DFT results

| formula | case | method | remark | most stable charge state [e] |
|---|---|---|---|---|
| interstitial Y atom in fluorinated silicate glass (SiOF) containing 7% F | EF = Eg/2 above the VBM | HSE06 on r2SCAN geometries | not checked against measurements; the glass is a bond-switching model | 1 |